DFT results

Q: What does r2SCAN with HSE06 band edges give for a LaZn/AlN(0001) Schottky contact (remark: this method failed its lab check)?
A: The n-type barrier height is 2.59 eV and the p-type barrier height is 3.02 eV.

Task: estimate the r2SCAN+rVV10 with HSE06 band edges result for Fd-3m HfW2(100) on Cmc21 SrBi2Ta2O9(100) (remark: this method failed a lab check: a barrier's change between two metals on one substrate).
Answer: n-type barrier height 0.72 eV and p-type barrier height 3.02 eV

Q: What does r2SCAN with HSE06 band edges give for a Re/GaP(110) Schottky contact (remark: this method failed a lab check: a barrier's change between two contacts on one III–V crystal; this method failed a lab check: a barrier's change between two nitrides or other such compounds on Si or Ge)?
A: The n-type barrier height is 0.99 eV and the p-type barrier height is 1.24 eV.

Q: What does DFT-r2SCAN give for a Rh/diamond(100) Schottky contact?
A: The interface energy is 3.52 J m-2.

Task: estimate the r2SCAN with HSE06 band edges result for a Ni$_2$Si/Si(100) Schottky contact, with segregated Ca (remark: this method failed its lab check).
Answer: n-type barrier height 0.38 eV and p-type barrier height 0.74 eV

Q: What does dielectric-dependent PBE0 give for the Mg$_{0.7}$Al$_{0.3}$O$_{1.15}$–GaN interface (remark: a learned potential made the glass)?
A: The calculated gate dielectric bandgap is 6.147 eV.

Q: What does r2SCAN+rVV10 give for a film of Sr$_3$V$_2$O$_8$(0001) on SiC$_2$N$_4$(111)?
A: The d$_{min}$ (film–substrate) is 1.78 Å.

Task: estimate the r2SCAN+rVV10 with HSE06 band edges result for Ir(111)/monolayer GaS (remark: this method failed a lab check: a barrier's change between two contacts, against spectra).
Answer: n-type barrier height 0.942 eV and p-type barrier height 2.333 eV

Task: estimate the DFT-r2SCAN result for an YNi/c-BN(110) Schottky contact.
Answer: interface energy 2.62 J m-2

Q: What does r2SCAN+rVV10 with HSE06 band edges give for a TaC(100)/ScTaO$_4$(010) Schottky contact (remark: this method failed a lab check: a barrier's change between two metals on one substrate)?
A: The n-type barrier height is 0.82 eV and the p-type barrier height is 4.97 eV.

Q: What does r2SCAN+rVV10 give for a film of YN(100) on Bi$_2$Se$_3$(0001)?
A: The interfacial work of separation is 0.58 J m-2, the d$_{min}$ (film–substrate) is 3.06 Å and the interface dipole is -0.98 eV.

Task: estimate the dielectric-dependent PBE0 result for amorphous Ti0.9Al0.1O1.95 on Ge (remark: a learned potential made the glass; this method failed its lab check).
Answer: calculated gate dielectric bandgap 4.754 eV

Task: estimate the DFT-r2SCAN result for PdGe(001)/Ge(111) interface with P substituted for Ge (1.2×10¹⁴ per cm²) (remark: an idealized interface; this method failed its lab check).
Answer: energy of the substitutional solute deep inside the Ge region, relative to the primary interface site 1.20 eV, energy for Ge-site substitution in the sixth atomic plane of Ge with respect to the main interfacial site 1.03 eV, energy at the substitutional site in the third Ge atomic layer relative to the main interface site 0.77 eV, E(Ge site, 1st atomic layer of Ge) − E(main interface site) 0.38 eV, site energy w.r.t. the main interface site (substituting for Ge, 1st PdGe atomic layer) 0.00 eV and dopant energy on the Ge sublattice deep inside PdGe, relative to the primary interface site 0.73 eV

Q: What does DFT-r2SCAN give for Ba$_3$Ga on a HfO$_2$ substrate (remark: a learned potential made the glass)?
A: The vacuum work function of the separated metal slab is 2.336 eV.

Task: estimate the r2SCAN with HSE06 band edges result for Cr3V on amorphous ZrO2 (remark: a learned potential made the glass; doubtful).
Answer: p-type barrier height 3.947 eV

Task: estimate the r2SCAN+rVV10 result for a film of MoSi$_2$(001) on YScO$_3$(001) (remark: this method failed a lab check: work of separation).
Answer: interfacial work of separation 2.36 J m-2

Task: estimate the r2SCAN+rVV10 result for P21/c MoO2(10-1) on F-43m BN(110) (remark: this method failed a lab check: work of separation).
Answer: interfacial work of separation 0.57 J m-2

Q: What does HSE06+SOC give for the Al$_{0.125}$Ga$_{0.875}$Sb–AlSb heterointerface on a (001) Al$_{0.375}$Ga$_{0.625}$Sb substrate?
A: The conduction band lineup (AlSb measured from Al$_{0.125}$Ga$_{0.875}$Sb) is 0.406 eV, the valence band lineup (Al$_{0.125}$Ga$_{0.875}$Sb measured from AlSb) is 0.406 eV, the calculated bandgap of Al$_{0.125}$Ga$_{0.875}$Sb is 0.677 eV and the calculated bandgap of AlSb is 1.489 eV.

Q: What does r2SCAN+rVV10 give for a film of Rh(110) on cubic LaAlO$_3$(110)?
A: The d$_{min}$ (film–substrate) is 1.99 Å and the interface dipole is 0.03 eV.

Task: estimate the DFT-r2SCAN result for C54-TiSi$_2$(111)/Si(001) interface with interstitial O (1.12×10¹⁴ per cm²) (remark: an idealized interface; this method failed its lab check).
Answer: ΔE (main interface site → interstitial site in Si interior) 0.83 eV, energy of an interstitial at the interface relative to the main interface site 0.00 eV and interstitial impurity energy in bulk C54-TiSi$_2$ relative to the main interface site 2.47 eV

Task: estimate the DFT-r2SCAN result for RhO2 on ZnO(10-10).
Answer: interface energy 0.94 J m-2

Task: estimate the r2SCAN+rVV10 with HSE06 band edges result for NiAl(110) on ZrO2-ended BaZrO3(001) (cubic perovskite structure).
Answer: n-type barrier height 1.38 eV

Q: What does DFT-r2SCAN give for RhGe on ZnS(001)?
A: The interface energy is 1.33 J m-2.

Task: estimate the r2SCAN with HSE06 band edges result for a HfGe$_2$/4H-SiC(0001) Schottky contact (remark: this method failed its lab check).
Answer: n-type barrier height 1.05 eV and p-type barrier height 2.09 eV